First-principles data

Within HSE06 (relaxed in HSE06), O_i defect in amorphous In-Zn oxide, cation ratio In:Zn = 1:5 (remark: a learned potential made the glass; not checked against measurements, and a related check on crystals missed) is found to have a configurational standard deviation over sites of the effective U of 0.31 eV.